Nb2RuTa (No. 123) was studied in DFT (r2SCAN), where its nearest-neighbour Nb–Ru distance equals 2.79 angstrom and its nearest-neighbour Ta–Nb distance equals 2.79 angstrom.
Within DFT (r2SCAN), Mo3Nb2Ti3 (No. 71) is found to have a real part ε_1 of the complex permittivity for 633 nm light of -3.6 and an Im(ε) at 633 nm of 27.
Fr3H6Ir (No. 225) was studied in DFT (r2SCAN), where its n(Ir 5d) per atom summed over filled states equals 8.1, its Ir 5d-band center vs. VBM (occupied states) equals -0.99 eV, its n(H 1s) per atom summed over filled states equals 1.4 and its H 1s-band center vs. VBM (occupied states) equals -2.34 eV.
Within DFT (r2SCAN), Mn9Co7 (Pm-3m) is found to have a free-carrier plasma frequency of 3.47 eV, a Fermi velocity v_F (rms) of 2.98 ×10⁵ m/s, an electrical resistivity times electron MFP of 13.4 ×10⁻¹⁶ Ω m² and a transport spin polarization P_t of 79 %.
Ag2CuPd (No. 51) was studied in DFT (r2SCAN), where its absorptive part of the interband relative permittivity at 3 eV equals 8.1 and its absorptive part of the interband relative permittivity at 5 eV equals 4.2.
Within DFT (r2SCAN), Nb2SbZr (No. 63) is found to have a formation energy from the elements of -0.47 eV/atom.
Within DFT (r2SCAN), Np3O12Rb2Rh (No. 2) is found to have a hole effective mass m_h* at 3° to the [10−1] axis of 1.3 m₀, an effective hole mass m_h parallel to [1−11] of 12 m₀ and a m_h* (5° from b) of 15 m₀.
NdGa3(BO3)4 (R32) was studied in hybrid DFT (HSE06) (remark: 4f levels left out), where its computed E_gap equals 6.64 eV.
Br7Cu7P12S9 (No. 186) was studied in hybrid DFT (HSE06), where its computed direct gap E_g^dir equals 2.80 eV and its computed E_g (with SOC) equals 2.49 eV.
AuSeTe2 (No. 12) was studied in r2SCAN+rVV10, where its mean Bader effective charge Q_B of Au equals -0.33 e, its mean Bader effective charge Q_B of Te equals 0.35 e and its mean Bader effective charge Q_B of Se equals -0.37 e.
LiSbSn2Te4 (No. 10) was studied in r2SCAN+rVV10, where its n(Sn 5s) per atom summed over filled states equals 1.9, its occupied Sn 5s band center relative to the Fermi level equals -6.33 eV, its n(Sn 5p) per atom summed over filled states equals 2.0, its n(Sb 5s) per atom summed over filled states equals 1.9, its occupied Sb 5s band center relative to the Fermi level equals -9.30 eV and its n(Sb 5p) per atom summed over filled states equals 2.8.
Within DFT (r2SCAN), Ge4La2Pt3Sn (No. 115) is found to have an unscreened intraband plasma energy of 3.83 eV, an unscreened plasma energy (minimum over polarisation directions) of 2.22 eV, an energy of the lowest-lying plasmon of 14.10 eV, a solar absorptance α_s (opaque) of 44 %, a visible light transmittance of a 10 nm film of 25 % and a width of the photon-energy range with hyperbolic dispersion of 0.00 eV.